[r²SCAN] B2Ru2Y in Fddd, no. 70: shear modulus = 59 GPa, Young's modulus = 162 GPa
[r²SCAN] Ir3Mg2Zr in Cmmm, no. 65: shear modulus = 89 GPa, Young's modulus = 227 GPa
[r²SCAN] HfTaMn in Imma: shear modulus = 64 GPa, Young's modulus = 164 GPa
[r²SCAN] Ce2Ni2Rh4B in I4/mmm: shear modulus = 51 GPa, Young's modulus = 139 GPa
[r²SCAN] TaAl7 in Fm-3m: shear modulus = 32 GPa, Young's modulus = 89 GPa
[r2SCAN+rVV10] BaGa2Se4 in Fddd: shear modulus = 18 GPa, Young's modulus = 46 GPa
[r²SCAN] LiCr2B6 in P6/mmm: shear modulus = 201 GPa, Young's modulus = 443 GPa
[r²SCAN] GdThBi2 in R-3m: shear modulus = 34 GPa, Young's modulus = 86 GPa
[r2SCAN+U] rock-salt MnO in Fm-3m: shear modulus = 68 GPa, Young's modulus = 179 GPa; vs expt.: shear modulus 67 GPa (polycrystal, 298 K), Young's modulus 173 GPa (cubic, polycrystal, 293 K)
[r²SCAN] Hf4C3N in R-3m: shear modulus = 201 GPa, Young's modulus = 476 GPa
[r²SCAN] Al3Sb3Zr10 in Fmm2, no. 42: shear modulus = 59 GPa, Young's modulus = 152 GPa
[r²SCAN] Bi5CoFe4O15 in R3c, no. 161: shear modulus = 47 GPa, Young's modulus = 124 GPa
[r2SCAN+rVV10] Zn2Sn2AsP3 in C2: shear modulus = 41 GPa, Young's modulus = 105 GPa
[r²SCAN] Ca2Al2O5 in Ima2: shear modulus = 85 GPa, Young's modulus = 217 GPa
[r²SCAN] PdRh2Te6 in C2/m: shear modulus = 21 GPa, Young's modulus = 54 GPa
[r2SCAN+rVV10] AgIn3Sb2Te2 in Cmm2, no. 35: shear modulus = 17 GPa, Young's modulus = 44 GPa
[r2SCAN+rVV10] Pd3Se2 in R32, no. 155: shear modulus = 33 GPa, Young's modulus = 90 GPa
[r²SCAN] O11Sr4V4 in Pm, no. 6: shear modulus = 84 GPa, Young's modulus = 211 GPa
[r²SCAN] Ga2MgZr in P4/mmm, no. 123: shear modulus = 66 GPa, Young's modulus = 159 GPa
[r²SCAN] Fe3PdSb8 in P2/m, no. 10: shear modulus = 57 GPa, Young's modulus = 140 GPa
[r2SCAN+rVV10] Ba4In2S5Te2 in P4/mbm, no. 127: shear modulus = 22 GPa, Young's modulus = 55 GPa
[PBEsol] Co7Pt in Fm-3m: shear modulus = 115 GPa, Young's modulus = 299 GPa
[r2SCAN+rVV10] Rb6OBr4 in R-3c: shear modulus = 9 GPa, Young's modulus = 22 GPa
[r2SCAN+rVV10] In2S3 in R-3m, no. 166: shear modulus = 22 GPa, Young's modulus = 57 GPa